crystal & symmetry & case & functional & remark & Pd-105 anisotropic hf coupling b (A$_{parallel}$ = a$_{iso}$ + 2b) [MHz] \\
\hline
rutile SnO$_2$ & P4$_2$/mnm, #136 & palladium substituting for tin, charge +1, spin 1/2, about C2v symmetry, nucleus: Pd with 6 O at 1.95 to 2.00 Å, part of the defect, 1.95 Å from the atom with the most spin & r²SCAN on HSE06 geometries & transition-metal guests' couplings missed their lab check; the orbital term is left out, and may be large & 14.9 \\